First-principles data

Calculations on the pre-reactive complex in the gas-phase insertion reaction of WCl5 with GeH2 to give W(GeH2Cl)Cl4 (spin doublet) with PBE0-D3(BJ)//ωB97X-D3(BJ) (remark: not checked against measurements; strong spin-orbit coupling is left out) yield a ΔH_298 with respect to the isolated reactants of -122.8 kJ/mol.

Calculations on the reactant complex of the gas-phase ligand exchange Al(CH3)F2 + Al(CH3)3 → Al(CH3)2F + Al(CH3)2F (singlet) with ωB97M-V//ωB97X-D3(BJ) (remark: not checked against measurements) yield a ΔH_298 with respect to the isolated reactants of -86.9 kJ/mol.

Calculations on the reactant complex of the gas-phase protolysis Zr(N(CH3)2)4 + HCOOH → Zr(N(CH3)2)3(HCOO) + HN(CH3)2 (singlet) with ωB97M-V//ωB97X-D3(BJ) (remark: not checked against measurements) yield a ΔH_298 with respect to the isolated reactants of -46.1 kJ/mol.

With r2SCAN-D4//ωB97X-D3(BJ), we obtain for the product-side complex on the gas-phase ligand-exchange pathway from ReF6 + AlH(CH3)2 to ReHF5 + Al(CH3)2F (spin doublet) (remark: not checked against measurements; strong spin-orbit coupling is left out) a ΔH_298 with respect to the isolated reactants of -212.2 kJ/mol.

Calculations on the reactant complex of the gas-phase oxygen transfer Ir(EtCp)(CO) + N2O → IrO(EtCp)(CO) + N2 (triplet) with r2SCAN-D4//ωB97X-D3(BJ) (remark: not checked against measurements; strong spin-orbit coupling is left out) yield a ΔH_298 with respect to the isolated reactants of -31.6 kJ/mol.

With PW6B95-D3(BJ)//ωB97X-D3(BJ), we obtain for an intermediate of the gas-phase oxidative addition TaHCp2 + GeH4 → TaH2(GeH3)Cp2 (S = 1, with both the original and the newly formed bonds) (remark: not checked against measurements; strong spin-orbit coupling is left out) a ΔH_298 with respect to the isolated reactants of 69.7 kJ/mol.

With PW6B95-D3(BJ)//ωB97X-D3(BJ), we obtain for the product complex of the gas-phase protolysis WH2Cp2 + HBr → WH2CpBr + CpH (spin multiplicity 1) (remark: not checked against measurements) a ΔH_298 with respect to the isolated reactants of -17.2 kJ/mol.

Calculations on the pre-reactive complex for gas-phase oxygen atom transfer, MoBr4 + N2O -> MoOBr4 + N2 (triplet multiplicity) with r2SCAN-D4//ωB97X-D3(BJ) (remark: not checked against measurements) yield a ΔH_298 with respect to the isolated reactants of -7.2 kJ/mol.

Calculations on the pre-reactive complex in the gas-phase oxidative addition of SiH2Cl2 to Rh(Me-amd)(CO) giving RhH(Me-amd)(SiHCl2)(CO) (singlet; Me-amd: N,N'-dimethylacetamidinate) with r2SCAN-D4//ωB97X-D3(BJ) (remark: not checked against measurements) yield a ΔH_298 with respect to the isolated reactants of -106.6 kJ/mol.

With r2SCAN-D4//ωB97X-D3(BJ), we obtain for the reactant-side complex (gas-phase ligand exchange, ZrH3Cl + AlH3 → ZrH4 + AlH2Cl) (spin multiplicity 1) (remark: not checked against measurements) a ΔH_298 with respect to the isolated reactants of -200.7 kJ/mol.

Calculations on the product complex of the gas-phase ligand exchange VOCl3 + Al(N(CH3)2)3 → VO(N(CH3)2)Cl2 + Al(N(CH3)2)2Cl (spin multiplicity 1) with PW6B95-D3(BJ)//ωB97X-D3(BJ) (remark: not checked against measurements) yield a ΔH_298 with respect to the isolated reactants of -220.5 kJ/mol.

Calculations on the product complex of the gas-phase ligand exchange MoH2Cp2 + SiCl4 → MoHCp2Cl + SiHCl3 (spin multiplicity 1) with r2SCAN-D4//ωB97X-D3(BJ) (remark: not checked against measurements) yield a ΔH_298 with respect to the isolated reactants of 8.1 kJ/mol.

With ωB97M-V//ωB97X-D3(BJ) (ωB97X-V for some structures), we obtain for the reactant complex of the gas-phase oxidative addition Ru(CO)3 + SiHCl3 → RuH(SiCl3)(CO)3 (singlet) (remark: not checked against measurements) a ΔH_298 with respect to the isolated reactants of -72.2 kJ/mol.

With ωB97M-V//ωB97X-D3(BJ), we obtain for the reactant-side complex along the gas-phase abstraction path from WOF4 + GeH3 to WOF3 + GeH3F (spin doublet) (remark: not checked against measurements; strong spin-orbit coupling is left out) a ΔH_298 with respect to the isolated reactants of -15.7 kJ/mol.

Calculations on the pre-reactive complex in the gas-phase reaction of ZrF4 with CH3CH(CH3)OH forming Zr(CH3CH(CH3)O)F3 and HF (spin multiplicity 1) with PBE0-D3(BJ)//ωB97X-D3(BJ) (remark: not checked against measurements) yield a ΔH_298 with respect to the isolated reactants of -82.6 kJ/mol.

Calculations on the reactant complex of the gas-phase protolysis RhF6 + HN(CH3)2 → Rh(N(CH3)2)F5 + HF (quartet) with PBE0-D3(BJ)//ωB97X-D3(BJ) (remark: not checked against measurements) yield a ΔH_298 with respect to the isolated reactants of -249.7 kJ/mol.

With ωB97M-V//ωB97X-D3(BJ), we obtain for an intermediate of the gas-phase ligand exchange Rh(CH2CHCH2)3 + Al(N(CH3)2)3 → Rh(CH2CHCH2)2(N(CH3)2) + Al(CH2CHCH2)(N(CH3)2)2 (singlet, with both the old and the new bonds) (remark: not checked against measurements) a ΔH_298 with respect to the isolated reactants of -40.4 kJ/mol.

With PBE0-D3(BJ)//ωB97X-D3(BJ), we obtain for the reactant-side complex (gas-phase ligand exchange, SnH3Cl + BH3 → SnH4 + BH2Cl) (spin multiplicity 1) (remark: not checked against measurements) a ΔH_298 with respect to the isolated reactants of -77.2 kJ/mol.

Calculations on the pre-reaction complex of the gas-phase protolysis Sn(CH3)3(OH) + H2O → Sn(CH3)2(OH)2 + CH4 (spin multiplicity 1) with PBE0-D3(BJ)//ωB97X-D3(BJ) (remark: not checked against measurements) yield a ΔH_298 with respect to the isolated reactants of -30.4 kJ/mol.

Calculations on the reactant complex of the gas-phase oxidative addition Ru(tmm)(CO)2 + SiHCl3 → RuH(SiCl3)(tmm)(CO)2 (singlet; tmm: trimethylenemethane) with PW6B95-D3(BJ)//ωB97X-D3(BJ) (remark: not checked against measurements) yield a ΔH_298 with respect to the isolated reactants of -55.2 kJ/mol.

With r2SCAN-D4//ωB97X-D3(BJ) (ωB97X-V for some structures), we obtain for an intermediate of the gas-phase insertion Ru(CH3)Cp(CO)2 + SiF2 → Ru(SiF2CH3)Cp(CO)2 (singlet, with both the old and the new bonds) (remark: not checked against measurements) a ΔH_298 with respect to the isolated reactants of 1.8 kJ/mol.

With PW6B95-D3(BJ)//ωB97X-D3(BJ), we obtain for the product complex of the gas-phase ligand exchange HfCl4 + GeH4 → HfHCl3 + GeH3Cl (singlet) (remark: not checked against measurements) a ΔH_298 with respect to the isolated reactants of 100.9 kJ/mol.

Calculations on the reactant complex of the gas-phase insertion MoHCp(CO)3 + SiF2 → Mo(SiHF2)Cp(CO)3 (singlet) with r2SCAN-D4//ωB97X-D3(BJ) (remark: not checked against measurements) yield a ΔH_298 with respect to the isolated reactants of -36.0 kJ/mol.

With r2SCAN-D4//ωB97X-D3(BJ), we obtain for the product-side complex on the gas-phase ligand-exchange pathway from MoCl4 + Al(C2H5)3 to Mo(C2H5)Cl3 + Al(C2H5)2Cl (triplet multiplicity) (remark: not checked against measurements) a ΔH_298 with respect to the isolated reactants of -171.6 kJ/mol.

Calculations on the product complex of the gas-phase ligand exchange Rh(hfac)(CO)2 + SiH2Cl2 → RhH(CO)2 + SiHCl2OC(CF3)(CHC(CF3)(O)) (singlet; hfac: hexafluoroacetylacetonate) with PW6B95-D3(BJ)//ωB97X-D3(BJ) (remark: not checked against measurements) yield a ΔH_298 with respect to the isolated reactants of 16.6 kJ/mol.

Calculations on the complex between the products Ru(OOH)F4 and HF of the gas-phase RuF5 + H2O2 protolysis (S = 3/2) with r2SCAN-D4//ωB97X-D3(BJ) (remark: not checked against measurements) yield a ΔH_298 with respect to the isolated reactants of -109.4 kJ/mol.

Calculations on the pre-reaction complex of the gas-phase protolysis YCl3 + HI → YCl2I + HCl (spin multiplicity 1) with PW6B95-D3(BJ)//ωB97X-D3(BJ) (remark: not checked against measurements) yield a ΔH_298 with respect to the isolated reactants of -52.8 kJ/mol.

Calculations on the reactant complex of the gas-phase abstraction Ru(CH2CHCHCH2)(PhEt) + NH2 → Ru(cyclo[C(CH2CH2)CHCHCHCHCH])(CH2CHCHCH2) + NH3 (doublet; PhEt: ethylbenzene) with PW6B95-D3(BJ)//ωB97X-D3(BJ) (remark: not checked against measurements) yield a ΔH_298 with respect to the isolated reactants of -19.2 kJ/mol.

Calculations on the product complex of the gas-phase protolysis Ir(cod)Cp + N2H4 → Ir(NH2NH)(cod) + CpH (singlet; cod: 1,5-cyclooctadiene) with PW6B95-D3(BJ)//ωB97X-D3(BJ) (remark: not checked against measurements) yield a ΔH_298 with respect to the isolated reactants of 87.8 kJ/mol.

Calculations on the pre-reaction complex of the gas-phase protolysis MoO(OH)3Cl + H2O → MoO(OH)4 + HCl (spin multiplicity 1) with r2SCAN-D4//ωB97X-D3(BJ) (remark: not checked against measurements) yield a ΔH_298 with respect to the isolated reactants of -48.8 kJ/mol.

Calculations on the pre-reactive complex of MoOCl3 and N2H4 in their gas-phase addition to form Mo(NH2NH)(OH)Cl3 (spin doublet) with r2SCAN-D4//ωB97X-D3(BJ) (remark: not checked against measurements) yield a ΔH_298 with respect to the isolated reactants of -136.3 kJ/mol.

With PW6B95-D3(BJ)//ωB97X-D3(BJ), we obtain for the product complex of the gas-phase ligand exchange Zr(CH3)Cl3 + Al(CH3)3 → Zr(CH3)2Cl2 + Al(CH3)2Cl (singlet) (remark: not checked against measurements) a ΔH_298 with respect to the isolated reactants of -69.2 kJ/mol.